ordered MgS₀.₂₅Se₀.₇₅ [Pmm2, no. 25] by BLYP+D3(BJ) → cell volume per atom 24.8 Å3/atom
BeCu3O4 [P-43m] by PBEsol → cell volume per atom 9.8 Å3/atom